Simulation summary

transition-state theory on ωB97M-V//r2SCAN+rVV10 run on β-Si3N4(0001) with 6.0 OH and 6.0 NH per nm², carrying the product of O-H* + MoO2(acac)2 → O-MoO2(acac)* + Hacac, reaction MoO2(acac)* + H2 → MoHO(OH)(acac)*, 1.50 nm² cell, gas at 10 Pa (remark: not checked against measurements; the product can fall back, so it assumes a further step that takes 1 s; the slab has a lower form; with estimated vibrations) finished: log10 of the net rate per site in s⁻¹, ignoring competing reactions (150 °C) = -17.1, log10 of the net rate per site in s⁻¹, ignoring competing reactions (250 °C) = -14.9, log10 of the net rate per site in s⁻¹, ignoring competing reactions (350 °C) = -14.4, log10 of the net rate per site in s⁻¹, ignoring competing reactions (450 °C) = -14.0
transition-state theory on r2SCAN+rVV10 run on bare W(110), reaction SiH3(NSi2H6) → SiH2(NSi2H6)* + H* at a full inhibitor layer of aniline (bound by aniline → C6H6N* + ½ H2; 2.0 per nm²), less one molecule per cell,, 1.48 nm² cell, gas at 10 Pa (remark: not checked against measurements; assumes that the H is carried off; with estimated vibrations) finished: log10 of the net rate per site in s⁻¹, ignoring competing reactions (150 °C) = 4.4, log10 of the net rate per site in s⁻¹, ignoring competing reactions (250 °C) = 4.3, log10 of the net rate per site in s⁻¹, ignoring competing reactions (350 °C) = 4.3
transition-state theory on ωB97M-V//r2SCAN+rVV10 run on amorphous SiO2 surface with an OH density of 4.1 nm⁻², reaction Ru(PhEt)(Et-chd) → Ru(PhEt)* + Et-chd (with further changes of bonds; Ru(PhEt)(Et-chd) = (1-ethyl-1,4-cyclohexadiene)(ethylbenzene)ruthenium), 1.45 nm² cell, gas at 10 Pa (remark: r2SCAN+rVV10 missed its lab check on sticking probabilities; a higher saddle may lie on the way; a lower path may exist; one patch of a glass that a learned potential made; other bonds change too; the adsorbed and transition states count from slightly different forms of the surface; the adsorbed product is no minimum; the products lie above the transition state; the slab has a lower form) finished: log10 of the net rate per site in s⁻¹, ignoring competing reactions (150 °C) = -6.9, log10 of the net rate per site in s⁻¹, ignoring competing reactions (250 °C) = -5.7, log10 of the net rate per site in s⁻¹, ignoring competing reactions (350 °C) = -5.1, log10 of the net rate per site in s⁻¹, ignoring competing reactions (450 °C) = -4.7
transition-state theory on r2SCAN+rVV10 run on amorphous Al2O3 with 7.2 OH per nm², reaction Si(nPr)Cl3 → Si(nPr)Cl2* + Cl* (Si(nPr)Cl3 = trichloro(propyl)silane), 1.11 nm² cell, gas at 10 Pa (remark: this method missed its lab check on sticking probabilities; includes a surface proton's move; one patch of a glass that a learned potential made; the product can fall back, so it assumes a further step that takes 1 s; the slab has a lower form; with estimated vibrations) finished: log10 of the net rate per site in s⁻¹, ignoring competing reactions (150 °C) = -9.2, log10 of the net rate per site in s⁻¹, ignoring competing reactions (250 °C) = -10.4, log10 of the net rate per site in s⁻¹, ignoring competing reactions (350 °C) = -11.1, log10 of the net rate per site in s⁻¹, ignoring competing reactions (450 °C) = -11.7
transition-state theory on optB88-vdW//r2SCAN+rVV10 run on clean Ru(0001) surface, reaction C5H14NSi* + H2O → SiMe3(NMe2) + OH* at a full inhibitor layer of (dimethylamino)trimethylsilane (bound by SiMe3(NMe2) → SiC5H14N* + ½ H2; 1.9 per nm²), 1.57 nm² cell, gas at 10 Pa (remark: r2SCAN+rVV10 missed its lab check on layers' densities and losses; the loss may only thin the layer) finished: log10 of the net rate per site in s⁻¹, ignoring competing reactions (150 °C) = -3.2, log10 of the net rate per site in s⁻¹, ignoring competing reactions (250 °C) = -2.3, log10 of the net rate per site in s⁻¹, ignoring competing reactions (350 °C) = -1.6, log10 of the net rate per site in s⁻¹, ignoring competing reactions (450 °C) = -1.1
transition-state theory on optB88-vdW//r2SCAN+rVV10 run on bare amorphous HfO2, reaction Hf(NMe2)4 → Hf(NMe2)3* + NMe2* (Hf(NMe2)4 = tetrakis(dimethylamido)hafnium), 1.19 nm² cell, gas at 10 Pa (remark: r2SCAN+rVV10 missed its lab check on sticking probabilities; one patch of a glass that a learned potential made; other bonds change too; the adsorbed molecule has a nearly broken bond) finished: log10 of the net rate per site in s⁻¹, ignoring competing reactions (150 °C) = 4.1, log10 of the net rate per site in s⁻¹, ignoring competing reactions (250 °C) = 4.1, log10 of the net rate per site in s⁻¹, ignoring competing reactions (350 °C) = 4.0, log10 of the net rate per site in s⁻¹, ignoring competing reactions (450 °C) = 4.0